Calculated properties

At the PBEsol level, RuTiZr (space group I4mm, no. 107) shows an elastic modulus C13 of 108.7 GPa, an elastic modulus C33 of 240.7 GPa, an elastic modulus C44 of 69.41 GPa, a free-carrier plasma energy averaged over all directions of 4.331 eV, an unscreened plasma energy in the basal plane of 4.851 eV and a ħω_p,c of 3.035 eV.
According to PBEsol, Ta3Ru (space group P4/mmm) has an elastic modulus C13 of 177.0 GPa, an elastic modulus C33 of 352.4 GPa, an elastic modulus C44 of 113.6 GPa, a ν_VRH of 0.325, a longitudinal wave velocity of the polycrystalline aggregate of 4.809 km/s and a polycrystalline shear wave velocity of 2.449 km/s.
At the PBEsol level, Ag2SrSe2 (space group P-3m1, no. 164) shows an elastic modulus C13 of 39.43 GPa, an elastic modulus C33 of 86.31 GPa, an elastic modulus C44 of 10.18 GPa, a ν_VRH of 0.363, a longitudinal wave velocity of the polycrystalline aggregate of 3.518 km/s and a polycrystalline shear wave velocity of 1.629 km/s.
According to PBEsol, TaAgPtNi (space group I-4m2) has an elastic modulus C13 of 189.7 GPa, an elastic modulus C33 of 321.5 GPa, an elastic modulus C44 of 103.7 GPa, a free-carrier plasma energy averaged over all directions of 3.516 eV, an unscreened plasma energy in the basal plane of 4.122 eV and a ħω_p,c of 1.762 eV.
At the PBEsol level, ordered SrS0.25Se0.75 (space group P4/mmm, no. 123) shows an elastic modulus C13 of 15.46 GPa, an elastic modulus C33 of 110.3 GPa, an elastic modulus C44 of 22.35 GPa, a ν_VRH of 0.234, a longitudinal wave velocity of the polycrystalline aggregate of 4.450 km/s and a polycrystalline shear wave velocity of 2.622 km/s.
According to PBEsol, NiNb (space group P4/nmm, no. 129) has an elastic modulus C13 of 163.7 GPa, an elastic modulus C33 of 307.6 GPa, an elastic modulus C44 of 89.64 GPa and a ν_VRH of 0.392.
According to PBEsol, Zn2NaKP2 (space group P-3m1, no. 164) has an elastic modulus C13 of 12.75 GPa, an elastic modulus C33 of 45.13 GPa, an elastic modulus C44 of 18.03 GPa, a ν_VRH of 0.218, a longitudinal wave velocity of the polycrystalline aggregate of 5.044 km/s and a polycrystalline shear wave velocity of 3.027 km/s.
According to PBEsol, SrLi2O2 (space group P-3m1, no. 164) has an elastic modulus C13 of 54.75 GPa, an elastic modulus C33 of 184.5 GPa, an elastic modulus C44 of 63.44 GPa, a ν_VRH of 0.235, a longitudinal wave velocity of the polycrystalline aggregate of 6.469 km/s and a polycrystalline shear wave velocity of 3.809 km/s.
At the PBEsol level, Ir4As4Se3S (space group R3, no. 146) shows an elastic modulus C13 of 119.9 GPa, an elastic modulus C33 of 306.1 GPa, an elastic modulus C44 of 125.6 GPa, a ν_VRH of 0.246, a longitudinal wave velocity of the polycrystalline aggregate of 5.455 km/s and a polycrystalline shear wave velocity of 3.167 km/s.
According to PBEsol, Ag2SrBaTe2F2 (space group P4mm, no. 99) has an elastic modulus C13 of 41.07 GPa, an elastic modulus C33 of 54.57 GPa, an elastic modulus C44 of 22.98 GPa, a ν_VRH of 0.321, a longitudinal wave velocity of the polycrystalline aggregate of 3.425 km/s and a polycrystalline shear wave velocity of 1.759 km/s.
According to HSEsol, CuScY (space group I4mm, no. 107) has an elastic modulus C13 of 43.70 GPa, an elastic modulus C33 of 115.6 GPa, an elastic modulus C44 of 36.54 GPa, a ν_VRH of 0.264, a longitudinal wave velocity of the polycrystalline aggregate of 4.836 km/s and a polycrystalline shear wave velocity of 2.738 km/s.
According to PBEsol, Li5PTe (space group P4/mmm, no. 123) has an elastic modulus C13 of 22.79 GPa, an elastic modulus C33 of 61.83 GPa, an elastic modulus C44 of 44.45 GPa, a ν_VRH of 0.171, a longitudinal wave velocity of the polycrystalline aggregate of 5.221 km/s and a polycrystalline shear wave velocity of 3.289 km/s.
At the PBEsol level, MoLiCl6 (space group R-3, no. 148) shows an elastic modulus C13 of 10.61 GPa, an elastic modulus C33 of 41.05 GPa, an elastic modulus C44 of 12.06 GPa, a maximum local spin moment of 0.740 Bohr magnetons, a ν_VRH of 0.233 and a longitudinal wave velocity of the polycrystalline aggregate of 3.323 km/s.
According to PBEsol, Sr4SbBiO (space group I4mm, no. 107) has an elastic modulus C13 of 22.08 GPa, an elastic modulus C33 of 59.39 GPa, an elastic modulus C44 of 23.23 GPa, a ν_VRH of 0.228, a longitudinal wave velocity of the polycrystalline aggregate of 3.724 km/s and a polycrystalline shear wave velocity of 2.212 km/s.
At the PBEsol level, BAl2P2As (space group I-4m2) shows an elastic modulus C13 of 68.26 GPa, an elastic modulus C33 of 183.6 GPa, an elastic modulus C44 of 60.33 GPa, a ν_VRH of 0.268, an empirical Vickers hardness estimate of 8.091 GPa and a longitudinal wave velocity of the polycrystalline aggregate of 7.373 km/s.
According to PBEsol, Au2RhTa (space group P4/mmm, no. 123) has an elastic modulus C13 of 211.5 GPa, an elastic modulus C33 of 270.0 GPa, an elastic modulus C44 of 94.71 GPa, a free-carrier plasma energy averaged over all directions of 4.296 eV, an unscreened plasma energy in the basal plane of 4.230 eV and a ħω_p,c of 4.427 eV.
According to optB88-vdW, PbTa2 (space group I4/mmm, no. 139) has an elastic modulus C13 of 93.23 GPa, an elastic modulus C33 of 192.8 GPa, an elastic modulus C44 of 78.62 GPa, a ν_VRH of 0.289, a longitudinal wave velocity of the polycrystalline aggregate of 3.849 km/s and a polycrystalline shear wave velocity of 2.097 km/s.
According to HSE06, SrMgZn2 (space group R-3m) has an elastic modulus C13 of 14.07 GPa, an elastic modulus C33 of 48.39 GPa, an elastic modulus C44 of 10.56 GPa, a ν_VRH of 0.279, a longitudinal wave velocity of the polycrystalline aggregate of 3.809 km/s and a polycrystalline shear wave velocity of 2.109 km/s.
At the PBEsol level, ZnAu2Ti (space group P4/mmm, no. 123) shows an elastic modulus C13 of 141.4 GPa, an elastic modulus C33 of 174.1 GPa, an elastic modulus C44 of 78.57 GPa, a free-carrier plasma energy averaged over all directions of 6.255 eV, an unscreened plasma energy in the basal plane of 6.699 eV and a mean ρ0 × λ over crystal directions of 7.716 10⁻¹⁶ Ω m².
According to PBEsol, Zr2CuSn (space group P4/mmm) has an elastic modulus C13 of 107.5 GPa, an elastic modulus C33 of 162.9 GPa, an elastic modulus C44 of 86.31 GPa, a free-carrier plasma energy averaged over all directions of 4.613 eV, an unscreened plasma energy in the basal plane of 4.912 eV and a ħω_p,c of 3.948 eV.
At the HISS level, RaAgSF (space group P4/nmm) shows an elastic modulus C13 of 41.87 GPa, an elastic modulus C33 of 70.74 GPa, an elastic modulus C44 of 31.19 GPa, a ν_VRH of 0.297, a longitudinal wave velocity of the polycrystalline aggregate of 3.516 km/s and a polycrystalline shear wave velocity of 1.888 km/s.
According to LDA, SnSc4Se7 (space group P-3m1) has an elastic modulus C13 of 17.06 GPa, an elastic modulus C33 of 52.54 GPa, an elastic modulus C44 of 11.89 GPa and a ν_VRH of 0.269.
At the PBEsol level, Rh2CoTi3 (space group P4/mmm, no. 123) shows an elastic modulus C13 of 167.1 GPa, an elastic modulus C33 of 264.3 GPa, an elastic modulus C44 of 60.72 GPa, a maximum local spin moment of 0.640 Bohr magnetons, a ν_VRH of 0.364 and a longitudinal wave velocity of the polycrystalline aggregate of 5.841 km/s.
According to PBEsol, AgNiZn2 (space group P4/mmm) has an elastic modulus C13 of 134.6 GPa, an elastic modulus C33 of 158.5 GPa, an elastic modulus C44 of 81.15 GPa, a free-carrier plasma energy averaged over all directions of 7.209 eV, an unscreened plasma energy in the basal plane of 6.635 eV and a ħω_p,c of 8.240 eV.
At the HSE06 level, Ti2PdCu (space group P4/mmm) shows an elastic modulus C13 of 136.2 GPa, an elastic modulus C33 of 191.1 GPa, an elastic modulus C44 of 51.47 GPa, a ν_VRH of 0.368, a longitudinal wave velocity of the polycrystalline aggregate of 5.433 km/s and a polycrystalline shear wave velocity of 2.486 km/s.
At the PBEsol level, In2GeS (space group R-3m, no. 166) shows an elastic modulus C13 of 49.44 GPa, an elastic modulus C33 of 91.02 GPa, an elastic modulus C44 of 34.25 GPa, a ν_VRH of 0.386, a longitudinal wave velocity of the polycrystalline aggregate of 3.645 km/s and a polycrystalline shear wave velocity of 1.572 km/s.
At the PBEsol level, Zn3CdBe2Se6 (space group P3m1, no. 156) shows an elastic modulus C13 of 38.51 GPa, an elastic modulus C33 of 141.5 GPa, an elastic modulus C44 of 24.55 GPa, a ν_VRH of 0.305, a longitudinal wave velocity of the polycrystalline aggregate of 4.465 km/s and a polycrystalline shear wave velocity of 2.365 km/s.
At the PBEsol level, Fe2Ni3Au (space group P4/mmm) shows an elastic modulus C13 of 169.0 GPa, an elastic modulus C33 of 263.6 GPa, an elastic modulus C44 of 101.2 GPa, a maximum local spin moment of 2.670 Bohr magnetons, a ν_VRH of 0.331 and a longitudinal wave velocity of the polycrystalline aggregate of 5.232 km/s.
According to PBEsol, Ba4CaS5 (space group R-3m) has an elastic modulus C13 of 35.73 GPa, an elastic modulus C33 of 77.50 GPa, an elastic modulus C44 of 36.78 GPa, a ν_VRH of 0.265, a longitudinal wave velocity of the polycrystalline aggregate of 4.498 km/s and a polycrystalline shear wave velocity of 2.543 km/s.
At the HSEsol level, Be2CdZn2Te5 (space group I-4m2) shows an elastic modulus C13 of 42.27 GPa, an elastic modulus C33 of 84.22 GPa, an elastic modulus C44 of 33.20 GPa, a ν_VRH of 0.286, a longitudinal wave velocity of the polycrystalline aggregate of 4.019 km/s and a polycrystalline shear wave velocity of 2.199 km/s.
At the optB88-vdW level, IrRbS2 (space group R-3m, no. 166) shows an elastic modulus C13 of 44.14 GPa, an elastic modulus C33 of 95.46 GPa, an elastic modulus C44 of 40.15 GPa, a ν_VRH of 0.260, a longitudinal wave velocity of the polycrystalline aggregate of 4.470 km/s and a polycrystalline shear wave velocity of 2.545 km/s.
According to LDA, PbMgSSe (space group P-6m2, no. 187) has an elastic modulus C13 of 44.70 GPa, an elastic modulus C33 of 143.1 GPa, an elastic modulus C44 of 29.99 GPa, a ν_VRH of 0.312, a longitudinal wave velocity of the polycrystalline aggregate of 4.025 km/s and a polycrystalline shear wave velocity of 2.103 km/s.